Calculated properties

Crystal; Functional; Remark; Thermochemical threshold energy at 0 K [eV]
the gas-phase dissociative ionization e⁻ + Te(SiH3)Cl → Te(SiH3) + Cl⁺ + 2 e⁻; r²SCAN-D4//ωB97X-D3(BJ); not checked against measurements; 15.53
H-loss channel forming CH3⁻ in DEA to gaseous CH4; B2GP-PLYP-D3(BJ)//ωB97X-D3(BJ); not checked against measurements; 4.41
CoO + O⁺ + 2e⁻ channel in the electron ionization of gas-phase CoO2; ωB97M-V//ωB97X-D3(BJ); "not checked against measurements; a ground state's spin is unsure; spin-contaminated"; 17.11
the gas-phase dissociative electron attachment e⁻ + ZrCl3(NEt2) → ZrCl3⁻ + NEt2; ωB97M-V//ωB97X-D3(BJ); "not checked against measurements; a ground state's spin is unsure"; 2.42
the gas-phase dissociative ionization e⁻ + SiH3(CH2Ph) → SiH3 + CH2Ph⁺ + 2 e⁻; r²SCAN-D4//ωB97X-D3(BJ); not checked against measurements; 10.20
gas-phase dissociative attachment (e + SnH2(OH)2 → OH + SnH2(OH)⁻); PBE0-D3(BJ)//ωB97X-D3(BJ); not checked against measurements; 1.80
electron-impact ion-pair formation from gas-phase P(CF3)2 yielding rearranged P(CF3)⁺ and the CF3⁻ anion; ωB97M-V//ωB97X-D3(BJ); not checked against measurements; 9.01
the gas-phase dissociative electron attachment e⁻ + IrClBr → IrBr + Cl⁻; PBE0-D3(BJ)//ωB97X-D3(BJ); not checked against measurements; 0.46
gas-phase dissociative electron attachment e⁻ + PdCp(NH2) → PdCp + NH2⁻; B2GP-PLYP-D3(BJ)//ωB97X-D3(BJ); "not checked against measurements; a structure keeps a stray imaginary mode"; 1.80
production of OH⁻ plus IrF3 by dissociative attachment of a free electron to vapor-phase IrF3(OH); CCSD(T)//ωB97X-D3(BJ); not checked against measurements; 1.44
dipolar dissociation (DD) channel e⁻ + Ge(SH)3 → [SH]⁻ + [Ge(SH)2]⁺ + e⁻ (gas phase); ωB97M-V//ωB97X-D3(BJ); not checked against measurements; 7.98
gas-phase ion-pair formation e⁻ + ZrEtCl → ZrCl⁺ + C2H5⁻ + e⁻; ωB97M-V//ωB97X-D3(BJ); "not checked against measurements; a ground state's spin is unsure"; 9.73
the gas-phase dissociative ionization e⁻ + TaClBr3 → TaClBr2 + Br⁺ + 2 e⁻; ωB97M-V//ωB97X-D3(BJ); "not checked against measurements; a ground state's spin is unsure"; 15.41
dissociative electron capture by gaseous SiCl3(NSi2H6) to give SiCl2(NSi2H6) + Cl⁻; PBE0-D3(BJ)//ωB97X-D3(BJ); not checked against measurements; 1.15
gas-phase reaction e + Ge(OH) → Ge⁺ + OH + 2e; r²SCAN-D4//ωB97X-D3(BJ); not checked against measurements; 12.18
dissociative electron capture by gaseous BOF to give BO + F⁻; r²SCAN-D4//ωB97X-D3(BJ); not checked against measurements; 3.47
InH + Cl⁺ + 2e⁻ channel in the electron ionization of gas-phase InHCl; PBE0-D3(BJ)//ωB97X-D3(BJ); not checked against measurements; 15.75
the gas-phase ion-pair formation e⁻ + AlMe(O2CH) → AlMe⁺ + O2CH⁻ + e⁻; ωB97M-V//ωB97X-D3(BJ); not checked against measurements; 8.33
dissociative (e,2e) ionization of gas-phase Co(NO) to NO⁺ and neutral Co; CCSD(T)//ωB97X-D3(BJ); "not checked against measurements; a ground state's spin is unsure; lacks the spin-orbit correction"; 10.49
the gas-phase ion-pair formation e⁻ + GaMe(NMe3) → Ga(NMe3)⁺ + CH3⁻ + e⁻; PBE0-D3(BJ)//ωB97X-D3(BJ); not checked against measurements; 7.37
dissociative electron ionisation of an isolated TaF4Cl molecule into TaF3Cl⁺, atomic fluorine and 2 outgoing electrons; CCSD(T)//ωB97X-D3(BJ); not checked against measurements; 13.39
the gas-phase dissociative ionization e⁻ + SiI(NMe2) → Si(NMe2)⁺ + I + 2 e⁻; r²SCAN-D4//ωB97X-D3(BJ); not checked against measurements; 9.58
gas-phase ion-pair dissociation e⁻ + SnOBr2 → SnBr2⁺ + O⁻ + e⁻; ωB97M-V//ωB97X-D3(BJ); not checked against measurements; 10.30
the gas-phase dissociative ionization e⁻ + WF5 → WF4⁺ + F + 2 e⁻; B2GP-PLYP-D3(BJ)//ωB97X-D3(BJ); not checked against measurements; 13.60